Within PET-MAD-S 1.6 (machine-learned potential), a neutral Ga vacancy (site 3 of 3) in HfRh4Ga3 (P4/mmm) (32-atom cell, from the pure elements) is found to have a formation energy of 1.73 eV.
Within r²SCAN, the (110) facet of Hf4PdCu intermetallic (P4/mmm) (slab thickness = 6.7 Å) is found to have a work function of 3.90 eV.
Within HSE12s, tantalum substituting for gold (next to 10 Au and 2 Sn) in Au5Sn intermetallic (R32) (1 out of 20) is found to have a density of states within about 0.4 eV of the Fermi level of 0.284 states/eV per atom.
Within HSE, Sc substituting for Ta in Ta2Nb2Ru (I4/mmm) (1 in 10) is found to have a density of states within about 0.4 eV of the Fermi level of 0.547 states/eV per atom.
NiAl2O4 (nickel aluminum oxide) (Fd-3m) was studied in GGA-PBEsol, where its largest spin moment on one atom equals 1.531 μB and its Poisson's ratio (Hill average) equals 0.380.
Bismuth substituting for tellurium (next to 4 Hg) in Hg4Zn2Se3Te3 (Pm) (1 out of 6) was studied in r²SCAN (remark: doubtful: the moment doesn't fit the electron count, so bands are partly filled on this k-mesh), where its net spin moment of the cell equals 0.630 μB and its largest spin moment on one atom equals 0.151 μB.
Cadmium substituting for aluminum (4-fold site) in CaAl2SiO6 (Cc) (1 out of 8) was studied in MS0 (remark: doubtful: it includes the strain energy of another functional's geometry), where its substitution energy equals 8.51 eV.
Within TM, KNaPH (P3m1) (remark: doubtful: it includes the strain energy of another functional's geometry) is found to have a formation energy of -0.35 eV per atom.